Calculated properties

harmonic transition-state theory on RPBE//rev-vdW-DF2 run on reaction Rh(cyclo[CH2CH2CHCHCH2CHCHCH])(EtCp)* → Rh(EtCp)* + cyclo[CH2CH2CHCHCH2CHCHCH]* on Rh(100) (remark: a bond is so stretched that an adsorbate may be little more than its pieces; close to its periodic image, so may depend on the cell's size; the barrier may be far too high, as the path may not begin at the reactant's lowest pose; the path may not begin at the reactant's pose; DFT didn't follow the whole path; the saddle is mainly another motion than the bond's breaking) finished: log10 of the forward rate constant in s⁻¹ at 200 °C = 0.1, log10 of the forward rate constant in s⁻¹ at 300 °C = 2.1, log10 of the forward rate constant in s⁻¹ at 400 °C = 3.6
RPBE//rev-vdW-DF2 run on the reaction SiCl4* → SiCl3* + Cl* on Si-terminated MnP-type RhSi(011) (axes b < a < c) precovered with 12.6 Si per nm², 1.58 nm² cell (remark: the search may have missed a lower arrangement of the layer; the saddle is mainly another motion than the bond's breaking; it binds differently on the clean surface) finished: TS energy shift, covered minus clean surface, gas-referenced = -0.32 eV
LC-ωPBE-D3(BJ)/SMD//B3LYP-D4 run on wet hydrolysis step breaking the Si–C bond of Si(OH)3–CF3, a low-k film cluster model with or without prior plasma exposure, associative pathway in pure water, 3 extra explicit H2O (remark: this method missed its lab check) finished: Gibbs energy of activation at 25 °C taken as the largest increase from the reactants or any preceding minimum = 105.1 kJ/mol, log10 of the reaction rate per bond in 1/s from the Eyring equation for pure water at 25 °C = -5.6
r²SCAN ΔSCF on r²SCAN+rVV10 geometries run on α-cristobalite SiO2(101) with 4.9 single silanols per nm², C atom (in C4H12N2Sb; bonded to 3 H and N; one of 4 alike) of the adsorbed product of the step O-H* + Sb(NMe2)3 → O-Sb(NMe2)2* + HNMe2, coverage 0.61 per nm² (remark: not checked against measurements; the product may have lower forms) finished: initial-state part of the C 1s shift (relative to C bonded to 3 H and N in gaseous Sb(NMe2)3) = 0.73 eV
PBEsol on HSE06 geometries run on wurtzite AlN [P63mc], Al-site Ru (Ru_Al), charge 0, spin 1/2, about C1 symmetry, nucleus: Ru with 4 N at 2.01 to 2.10 Å, part of the defect and with the most spin (remark: not checked against measurements) finished: ¹⁰¹Ru nuclear quadrupole coupling constant e²qQ/h = -120 MHz
r²SCAN-D4//ωB97X-D3(BJ) run on gas-phase ion-pair formation e⁻ + Sn(Me-amd)2 → Sn(Me-amd)⁺ + Me-amd⁻ + e⁻, Me-amd: N,N'-dimethylacetamidinato (remark: not checked against measurements) finished: thermochemical onset at 0 K = 7.13 eV
r²SCAN on r²SCAN+rVV10 geometries run on bare Ge(100), with buckled dimers (p(2×2)), C atom (in CH3; bonded to 3 H, and to Ge of the surface) of the adsorbed product of the step AlMe3 → AlMe2* + Me*, coverage 0.78 per nm² (remark: the product may have lower forms) finished: net Bader charge of the carbon atom in the ground state = -0.30 e, final-state Bader charge of C, including the core-hole charge = -1.22 e, Bader electrons gained by the adsorbate upon core-hole creation (overestimates the charge transfer) = 0.44
r²SCAN+rVV10//rev-vdW-DF2 run on Al(CH3)2/Al3Sc(111) (Al/Sc termination, acac precoverage 2.5 × 10¹⁴ cm⁻²), 2.03 nm² cell, acac: acetylacetonate (remark: the same calculation in rev-vdW-DF2 missed its lab check on clean surfaces; the clean surface's cell may differ in width; it binds differently on the clean surface) finished: weakening of adsorption relative to the clean surface (positive if weaker) = -0.09 eV
PW6B95-D3(BJ)//ωB97X-D3(BJ) run on bimolecular gas-phase exchange RuCl2(CO)3 + Al(CH3)3 → Ru(CH3)Cl(CO)3 + Al(CH3)2Cl (remark: not checked against measurements) finished: reaction enthalpy ΔHr (298 K) = -87.7 kJ/mol
PBEsol ΔSCF on r²SCAN+rVV10 geometries run on Ir(111), with a quarter layer of O in fcc hollows (2×2), C atom (bonded to 3 H and N) of intact adsorbed MeNH2, coverage 0.98 per nm² (remark: not checked against measurements) finished: core-level C 1s binding-energy shift (relative to C bonded to 3 H and N in gaseous MeNH2, after adding the adsorbate-free surface's work function) = -0.41 eV
rev-vdW-DF2 run on N(CH3)2* dissociation to CH3NCH2* and H* on Mo/Si-terminated t-MoSi2(110) (remark: not checked against measurements) finished: reaction energy for separately adsorbed reactants and products = -0.34 eV
r2SCAN meta-GGA run on H interstitial near the SiO2/Si(001) interface (model 2), 1.1 Å into Si from interface 1, 2 Si bonds at q = +1, 1 Si bonds at q = -1 (remark: one site in one model; includes a wider rearrangement of the stack; its depth differs with its charge; the same calculation in HSE06 missed its lab check) finished: thermodynamic transition level ε(+1/-1) relative to the Si valence band maximum = 0.54 eV
harmonic transition-state theory on RPBE//rev-vdW-DF2 run on decomposition of SiCl2* to SiCl* + Cl* over Co/Si-terminated CoSi(100) in the presence of preadsorbed atomic oxygen (10.2 atoms/nm²), slab area 1.17 × 10⁻¹⁴ cm² per cell (remark: the surface itself rearranges; the layer rearranges into a lower form than its reference; an adsorbed state may be short-lived; the saddle has no imaginary mode on a rigid slab; counts from the reactant's rearranged layer; may include a further rebuilding of the surface) finished: log10 of the reverse rate coefficient in s⁻¹ per surface site at 300 °C, for unit coverages of the reacting species = 10.0
r²SCAN + harmonic transition-state theory run on Ta5N6 [P63/mcm], H diffusing interstitially, without tunneling correction, fastest diffusion direction [001] (remark: not checked against measurements; the real crystal is probably full of vacancies, unlike this ideal one; most of the impurity would be trapped at vacancies, so a measured diffusivity would be lower) finished: log₁₀[D(100 °C)/(m² s⁻¹)] = -28.4, log₁₀[D(400 °C)/(m² s⁻¹)] = -18.3, log₁₀[D(800 °C)/(m² s⁻¹)] = -13.6, apparent activation energy of the diffusion coefficient at 400 °C = 1.69 eV, log₁₀[D₀/(m² s⁻¹)] at 400 °C = -5.7
G0W0@ωB97X-D3(BJ)//ωB97X-D3(BJ) run on gaseous Cu(acac)(SMe2), name: (acetylacetonato)(dimethyl sulfide)copper (remark: not checked against measurements) finished: EB of occupied level 25 (numbered from the HOMO, degenerate levels grouped) = 21.9 eV, EB of occupied level 26 (numbered from the HOMO, degenerate levels grouped) = 23.3 eV, EB of occupied level 27 (numbered from the HOMO, degenerate levels grouped) = 23.5 eV, EB of occupied level 28 (numbered from the HOMO, degenerate levels grouped) = 23.9 eV, EB of occupied level 29 (numbered from the HOMO, degenerate levels grouped) = 25.8 eV, EB of occupied level 30 (numbered from the HOMO, degenerate levels grouped) = 30.6 eV
PBEsol ΔSCF on HSE06 geometries run on coherent epitaxial Si0.5Ge0.5 film on Si(001), Ge atom (bonded to 2 Ge at 2.46 Å and 1 Si at 2.46 Å; 2.0 Å from the defect's centre; 6.5 Å into the Si0.5Ge0.5 from the interface) at a Ge vacancy (charge -1; spin moment 1 μB; 7.8 Å into the Si0.5Ge0.5 from the interface) in a stack (remark: atoms' shifts narrowly missed their lab check; one small model of the interface) finished: Ge 2p chemical shift due to initial-state effects, relative to the same atom in the defect-free system = -0.51 eV, final-state relaxation contribution to the Ge 2p BE shift vs. the same atom with no defect = -0.18 eV
rev-vdW-DF2 run on atomic F adsorbate on the TiSi (210) facet terminated by both Si and Ti, axes b < c < a, 1.0 F atoms/nm², most stable site finished: perpendicular height of fluorine measured from the outermost atoms of the clean surface = 1.76 angstrom, distance from the fluorine atom to its nearest titanium neighbor = 1.80 angstrom, Bader effective charge of F = -0.64 e
PBE0-D3(BJ)/SMD//B3LYP-D4 run on aqueous cleavage of the Si-O bond of Si(OH)2-O in the ring Si(OH)2O(SiH2O)2 (a cluster model of strained SiO2) by HF2⁻ with NH4⁺, microsolvated by 3 additional H2O, c(preassociated etchant) = 1 mol/L, associative path (remark: this method missed its lab check) finished: Gibbs energy of activation at 25 °C taken as the largest increase from the reactants or any preceding minimum = 52.6 kJ/mol, log10(k_Eyring/s⁻¹) per bond at 25 °C with 1 mol/L pre-associated etchant = 3.6
r²SCAN with semicore states run on amorphous gallium-zinc oxide (1:2 Ga:Zn), O atom (bonded to 2 Ga and 1 Zn at 1.82 to 1.90 Å), quenched, defect-free, sample ID 3 (remark: such values missed their lab check; a learned potential made the glass) finished: C_Q (e²qQ/h) of ¹⁷O = 4.55 MHz
harmonic transition-state theory on RPBE//rev-vdW-DF2 run on elementary step SiFN(CH3)2* → N(CH3)2* + SiF* on Ti5Si3(0001) with mixed Si/Ti termination (remark: the program warned about an electronic state) finished: log10 of the forward rate constant in s⁻¹ at 200 °C = -0.5, log10 of the forward rate constant in s⁻¹ at 300 °C = 2.0, log10 of the forward rate constant in s⁻¹ at 400 °C = 3.8, log10 of the reverse rate coefficient in s⁻¹ per surface site at 300 °C, for unit coverages of the reacting species = 4.6
r²SCAN ΔSCF run on sphalerite-type CdTe, Cd-site Bi (Bi_Cd), charge +1, atom: Te with 3 Cd at 2.88 Å and 1 Bi at 3.02 Å, 3.0 Å from the defect (remark: such values missed their lab check, which had only other elements) finished: binding-energy shift of the Te 3d photoemission peak from its position in the defect-free material = 0.31 eV, initial-state contribution to the Te 3d core-level shift relative to the perfect crystal = 0.52 eV, screening contribution to the Te 3d binding-energy shift with respect to the pristine crystal = -0.21 eV
HSE06 on r²SCAN+rVV10 geometries run on polar orthorhombic (Pca21) ZrO2, (011) thin film under +1% biaxial strain (remark: not checked against measurements) finished: calculated VBM–CBM gap = 5.49 eV
optB88-vdW//rev-vdW-DF2 run on reaction NH3* + Cl* → NH2* + HCl* on Al-terminated NiAl(100) (remark: the same calculation in rev-vdW-DF2 missed its lab check; a lower minimum lies just before the saddle; a reactant or product has no intact minimum) finished: transition-state energy relative to the separately adsorbed reactants = 1.76 eV
r2SCAN meta-GGA run on amorphous indium gallium zinc oxide with an atomic ratio of In:Ga:Zn = 2:1:1, O atom (bonded to 4 In; 3.39 Å from the defect) at an O vacancy holding one H (charge +1; as H on metal; the missing O was bonded to 1 In, 2 Ga and 1 Zn; nearest metals Ga at 1.8 Å, Zn at 1.8 Å, In at 2.2 Å, Ga at 2.9 Å and In at 3.7 Å) (remark: not checked against measurements; a learned potential made the glass; without the cell's charged background, about 0.2 eV higher per unit of positive charge; with the core hole its sign may differ) finished: initial-state O 1s core-level binding energy shift relative to the O average in the defect-free film = 0.10 eV, ΔEB(O 1s, initial state) with respect to the same site in the defect-free cell = 0.12 eV